Computed values

DFT (PBEsol) gives Y2InN3 (Immm) (remark: doubtful) a hole mass (harmonic mean over directions) of 0.556 m_e.